Task: estimate the HSE06 ΔSCF on r²SCAN+rVV10 geometries result for a surface Zn atom (bonded to 3 O, and to N of the adsorbate; 0.3 Å above the adsorbate-free surface's top heavy atom) beside the adsorbed product of the step SiH2(NEt2)2 → SiH2(NEt2)* + NEt2* on bare w-ZnO(10-10) (adsorbate coverage of 0.75 per nm²) (remark: its lab check passed, but had no case like this; its calibration, in a metal, may not carry over; the product may have lower forms).
Answer: BE(Zn 2p3/2) relative to E<sub>vac</sub> of the surface prior to adsorption (single-line experimental calibration) 1027.13 eV